Task: estimate the ωB97X-D3(BJ) result for gaseous Mo(O)HCl⁻ (doublet, anion of: chlorohydridooxomolybdenum).
Answer: harmonic vibrational wavenumber (mode 1 of 6, in increasing order) 163 cm⁻¹, harmonic vibrational wavenumber (mode 2 of 6, in increasing order) 284 cm⁻¹, harmonic vibrational wavenumber (mode 3 of 6, in increasing order) 334 cm⁻¹, harmonic vibrational wavenumber (mode 4 of 6, in increasing order) 600 cm⁻¹, harmonic vibrational wavenumber (mode 5 of 6, in increasing order) 1048 cm⁻¹ and harmonic vibrational wavenumber (mode 6 of 6, in increasing order) 1706 cm⁻¹

Q: What does DFT (PBEsol) give for the band of the bend of CH bonded to two C (mixed with the bend of CH bonded to two C and Hf; the 7th highest in wavenumber of 7 such; 2 modes per cell) at the reacting site after the step O-H* + Hf(MeCp)2Me(OMe) → O-Hf(MeCp)2(OMe)* + CH4 on hydroxylated α-Al2O3(0001) (15.3 bridging OH/nm²) (1.4 nm² cell) (remark: such values missed their lab check in r2SCAN+rVV10; the product may have lower forms)?
A: The harmonic vibrational frequency (intensity-weighted average) is 727 cm⁻¹.